DFT results

1. amorphous In-Zn-O with In:Zn = 1:5, Zn atom (bonded to 4 O; 3.52 Å from the defect) at interstitial H (charge -1; as a hydroxyl; nearest metals Zn at 2.0 Å, Zn at 2.3 Å, Zn at 2.5 Å, Zn at 2.5 Å and Zn at 2.8 Å): DFT (r2SCAN) (remark: not checked against measurements; a learned potential made the glass; it may ionize in a larger cell; metals trap two of the electrons, and in HSE06 such forms are almost never as stable as charge +1; without the cell's charged background, about 0.2 eV higher per unit of positive charge; with the core hole its sign may differ) initial-state Zn 1s core-level binding energy shift relative to the Zn average in the defect-free film -0.15 eV, defect-induced initial-state shift in the Zn 1s binding energy of the same atom -0.24 eV
2. amorphous 1:2:1 indium-gallium-zinc oxide, Zn atom (bonded to 4 O; 3.73 Å from the defect) at an O vacancy (charge 0; the missing O was bonded to 1 In and 2 Ga; nearest metals Ga at 1.5 Å, Ga at 1.8 Å, In at 2.9 Å, In at 2.9 Å and Zn at 3.2 Å): DFT (r2SCAN) (remark: not checked against measurements; a learned potential made the glass; with the core hole its sign may differ) initial-state Zn 1s core-level binding energy shift relative to the Zn average in the defect-free film -0.07 eV, defect-induced initial-state shift in the Zn 1s binding energy of the same atom -0.10 eV
3. amorphous In-Zn-O with In:Zn = 5:1, Zn atom (bonded to 4 O; 3.59 Å from the defect) at an O vacancy holding one H (charge +1; as H on metal; the missing O was bonded to 3 In; nearest metals In at 2.0 Å, In at 2.0 Å, In at 2.2 Å, Zn at 3.3 Å and In at 3.6 Å): DFT (r2SCAN) (remark: not checked against measurements; a learned potential made the glass; without the cell's charged background, about 0.2 eV higher per unit of positive charge; with the core hole its sign may differ) initial-state Zn 1s core-level binding energy shift relative to the Zn average in the defect-free film 0.42 eV, defect-induced initial-state shift in the Zn 1s binding energy of the same atom 0.07 eV
4. amorphous Ga-Zn-O with Ga:Zn = 2:1, Zn atom (bonded to 5 O; 3.62 Å from the defect) at an O vacancy holding one H (charge -1; as H on metal; the missing O was bonded to 2 Ga and 1 Zn; nearest metals Ga at 1.4 Å, Zn at 1.8 Å, Ga at 2.2 Å, Ga at 3.1 Å and Ga at 3.2 Å): DFT (r2SCAN) (remark: not checked against measurements; a learned potential made the glass; metals trap two of the electrons; without the cell's charged background, about 0.2 eV higher per unit of positive charge; with the core hole its sign may differ) initial-state Zn 1s core-level binding energy shift relative to the Zn average in the defect-free film 0.35 eV, defect-induced initial-state shift in the Zn 1s binding energy of the same atom 0.08 eV
5. amorphous 2:1:3 indium-gallium-zinc oxide, Zn atom (bonded to 5 O; 3.41 Å from the defect) at an O vacancy (charge 0; the missing O was bonded to 1 In, 1 Ga and 2 Zn; nearest metals Zn at 1.6 Å, Zn at 1.6 Å, In at 2.0 Å, Ga at 2.3 Å and Zn at 3.3 Å): DFT (r2SCAN) (remark: not checked against measurements; a learned potential made the glass; with the core hole its sign may differ) initial-state Zn 1s core-level binding energy shift relative to the Zn average in the defect-free film -0.22 eV, defect-induced initial-state shift in the Zn 1s binding energy of the same atom 0.07 eV
6. amorphous 1:1:4 indium-gallium-zinc oxide, Zn atom (with a share of the trapped electrons; neighbours O at 1.98, 2.04 and 2.07 Å; nearest metal Zn at 2.60 Å; 1.57 Å from the defect) at an O vacancy (charge 0; the missing O was bonded to 4 Zn; nearest metals Zn at 1.6 Å, Zn at 1.9 Å, Zn at 1.9 Å, Zn at 3.0 Å and In at 3.6 Å): DFT (r2SCAN) (remark: not checked against measurements; a learned potential made the glass; with the core hole its sign may differ) initial-state Zn 1s core-level binding energy shift relative to the Zn average in the defect-free film 0.70 eV, defect-induced initial-state shift in the Zn 1s binding energy of the same atom 0.58 eV
7. amorphous Ga-Zn-O with Ga:Zn = 5:1, Zn atom (bonded to 4 O; 3.64 Å from the defect) at an O vacancy (charge 0; the missing O was bonded to 2 Ga and 1 Zn; nearest metals Ga at 1.2 Å, Ga at 1.6 Å, Zn at 2.5 Å, Ga at 3.1 Å and Ga at 3.3 Å): DFT (r2SCAN) (remark: not checked against measurements; a learned potential made the glass; with the core hole its sign may differ) initial-state Zn 1s core-level binding energy shift relative to the Zn average in the defect-free film 0.02 eV, defect-induced initial-state shift in the Zn 1s binding energy of the same atom -0.32 eV
8. amorphous 3:2:1 indium-gallium-zinc oxide, Zn atom (bonded to 4 O; 2.57 Å from the defect) at an O vacancy (charge +2; the missing O was bonded to 1 In, 1 Ga and 1 Zn; nearest metals Ga at 2.2 Å, In at 2.5 Å, Zn at 2.6 Å, In at 3.1 Å and Ga at 3.5 Å): DFT (r2SCAN) (remark: not checked against measurements; a learned potential made the glass; without the cell's charged background, about 0.2 eV higher per unit of positive charge; with the core hole its sign may differ) initial-state Zn 1s core-level binding energy shift relative to the Zn average in the defect-free film 0.60 eV, defect-induced initial-state shift in the Zn 1s binding energy of the same atom 0.44 eV